Simulation summary

Calculations on InZnCe (No. 194) with HISS yield a magnetic moment per atom of 0.50 μB/atom. With DFT-PBEsol, we obtain for La3MnFeSb3O14 (R-3m) a magnetic moment per atom of 0.41 μB/atom. With DFT-PBEsol, we obtain for VF3Cl (No. 221) (remark: doubtful: the run may have ended in a false, metastable or unconverged electronic or spin state) a magnetic moment per atom of 0.37 μB/atom. Calculations on Pt2V2S6TeSe (No. 1) (FM spin arrangement) with r2SCAN+D3(BJ) yield a magnetic moment per atom of 0.17 μB/atom.